Computed values

[r2SCAN+rVV10 with HSE06 band edges] 3R-MoS2 (R3m, rhombohedral), molybdenum-site ruthenium (remark: a lower state may be missing): lowest stable charge = -1 e
[HSE06] triclinic ZrHfO4 (P-1, triclinic), oxygen-site hydrogen, chemically ordered alloy, 2i lattice site, neighbour shell of 1 Hf, 2 Zr and 1 O with mean radius 2.20 Å (remark: the carriers may be the host's own; a charge may not be stable; a further charge may be stable; this method missed its lab check): lowest stable charge = -1 e
[HSE06] beta-SiC, nitrogen interstitial defect (remark: a lower state may be missing; a charge may not be stable; this method missed its lab check): lowest stable charge = -1 e
[DD-RSH-CAM] alpha-Si3N4 (P31c, trigonal), oxygen interstitial defect (remark: a lower state may be missing; a further charge may be stable; this method missed its lab check): lowest stable charge = -2 e